{"compound": "monoclinic ordered HfMo0.5W0.5O5", "space_group": "Cm", "method": "r2SCAN+rVV10", "volume [Å³/atom]": 13.3}
{"compound": "tetragonal ordered W0.5Mo0.5O3", "space_group": "P4cc", "method": "SevenNet-l3i5 (machine-learned potential)", "volume [Å³/atom]": 14.4}